crystal & space group & functional & net magnetic moment [μB/atom] \\
\hline
tetragonal EuPd$_2$Sn$_2$ & P4/nmm & PBE+U & 1.43 \\
orthorhombic Sr$_2$ZrRuO$_6$ & Pmna & optB86b-vdW & 0.20 \\